DFT results

DFT-PBEsol run on La2Ni2Ag (P4/mbm), (101) surface, 11.8 Å film finished: surface energy = 1.20 J/m²
DFT (LDA) run on Ti3Mo2, (0001) film, about 9 Å thick ({111} on the underlying cubic axes) finished: calculated band gap = 0.00 eV
DFT-HSE06 run on cesium hexabromouranate(IV) (Cs2UBr6) (Fm-3m), (111) slab, film thickness 6.4 Å finished: net moment = 0.22 μB per atom
DFT-HSE06 run on CaMgSb2, (100) slab, thickness ≈ 9 Å, indexed as {100} in the underlying tetragonal cell, Cd substituted for the outermost Mg finished: electron affinity = 3.76 eV
AM05 run on TaNb4Ti2C7 (R-3m), N substituting for C (next to 6 Ti), 14.3% N finished: density of states within about 0.4 eV of the Fermi level = 0.355 states/eV per atom
rev-vdW-DF2 run on La3RhAl3Sn2 (P31m), In substituting for Sn, 1 in 6 (remark: doubtful: it includes the strain energy of another functional's geometry) finished: substitution energy = 0.46 eV
DFT-HSE06 run on CrTiCN (P-1), neutral carbon-on-nitrogen antisite, 32-atom cell, chemical potentials of the pure elements (remark: doubtful: it includes the strain energy of another functional's geometry) finished: defect formation energy = 3.55 eV
DFT-r2SCAN run on Ti2GaC MAX phase, substitutional phosphorus on the carbon site, 1 out of 8 finished: lattice constant a = 3.111 Å, lattice constant c = 13.35 Å, mean distance from the doped site to its 6 nearest neighbours = 2.280 Å, change in volume per atom = 2.772 %
DFT-HSE06 run on Ag4Cu3 (I4mm), neutral oxygen interstitial, silver-rich, 35 atoms/cell (remark: doubtful: it includes the strain energy of another functional's geometry) finished: defect formation energy = 0.09 eV
PET-OMat-S (machine-learned potential) run on HfZrCoNi (Amm2), (110) surface, 7.6 Å film finished: surface energy = 1.63 J/m²
SOGGA run on IrSn2 (Fm-3m), Sc substituting for Ir, 1 in 8 finished: density of states within about 0.4 eV of the Fermi level = 0.478 states/eV per atom
DFT-r2SCAN run on Sc3Ag2Ga4 (C2/m), (010) surface, 8.8 Å film finished: density of states within about 0.2 eV of the Fermi level = 0.477 states/eV per atom
v2-sregTM run on Pt2Pd5Al (Pbam), neutral nitrogen interstitial, periodic cell with 32 atoms finished: density of states within about 0.4 eV of the Fermi level = 0.896 states/eV per atom
optB88-vdW run on BaSrZn2O4 (Amm2) finished: volume = 14.9 Å³ per atom
vdW-DF-C09 run on Cu2HfSe3 (P21/m), nanosheet, thickness of 2 layers finished: mean electron mass = 0.32 electron masses
DFT-PBEsol run on Sr2Pd3InSn4 (P-4m2) finished: density of states within about 0.4 eV of the Fermi level = 0.433 states/eV per atom